Simulation summary

[PBEsol + Boltzmann transport with a constant relaxation time] Ga4La3Cl (I4/mcm, No. 140), at the r2SCAN equilibrium geometry (remark: the same calculation in r2SCAN missed its lab check on Hall coefficients for a constant mean free path; the mean Hall coefficient's sign depends on the scattering that is assumed): ordinary weak-field Hall coefficient at 295 K (negative if electron-like) (field along a) = -0.739 ×10⁻¹⁰ m³/C, ordinary weak-field Hall coefficient at 295 K (negative if electron-like) (field along c) = 16.7 ×10⁻¹⁰ m³/C, ordinary weak-field Hall coefficient at 295 K (negative if electron-like) (averaged over directions) = 5.07 ×10⁻¹⁰ m³/C
[RPBE//rev-vdW-DF2] reaction Ir(EtCp)(cod)(g) + 3/2 Al(CH3)2Cl(g) → IrAl(s) + 1/2 AlCl3(g) + cyclo[C(CCH2)CHCHCHCH](g) + 4 C2H4(g) + 1/4 C2H2(g) + 5/2 CH3(g), cod: 1,5-cyclooctadiene (remark: this method missed its lab check, putting depositions too far uphill): electronic reaction energy = 6.26 eV, reaction free energy with each gas at 1 bar (200 °C) = 1.18 eV, reaction free energy with each gas at 1 bar (300 °C) = 0.25 eV, reaction free energy with each gas at 1 bar (400 °C) = -0.67 eV
[LAK on r²SCAN geometries] a-In–Ga–Zn–O with cation ratio In:Ga:Zn = 5:1:6, Zn atom (bonded to 4 O; 3.45 Å from the defect) at interstitial H (charge +1; as a hydroxyl; nearest metals In at 2.6 Å, In at 2.6 Å, In at 2.7 Å, In at 2.8 Å and Zn at 3.5 Å) (remark: such values missed their lab check; a learned potential made the glass; includes a lasting rearrangement of the glass): quadrupole coupling C_Q of ⁶⁷Zn = 17.3 MHz
[PBEsol on rescaled r²SCAN geometries] NiAl (nickel monoaluminide) (Pm-3m, No. 221), O_i defect, a further low-energy position, O adjacent to 3 Al and 2 Ni, 1.47 Å off the closest undisplaced Ni site (remark: not checked against measurements): relative energy (above r2SCAN's most stable site, which has O next to 2 Al and 2 Ni; without zero-point energy) = 0.04 eV